Calculated properties

## thermal ALD of Cu on Cu(111) from Cu(hfac)(cod), then HI, then H2, doses: 10 Pa for 2 s then 100 Pa for 10 s then 100 Pa for 10 s, with 5 s purges, cod: 1,5-cyclooctadiene, hfac: hexafluoroacetylacetonate
a mean-field microkinetic model on rev-vdW-DF2 (worse than guessing on published processes) results
remark: this model missed its lab check; the precursor already loosens a ligand as it lands; the model has no sink for the precursor's carbon, so any that stays limits growth; by-products leave only because the model's crowding weakens their binding; self-limited growth
net Cu deposition per ALD cycle at 100 °C: 2.2 atoms/nm²
net Cu deposition per ALD cycle at 400 °C: 2.8 atoms/nm²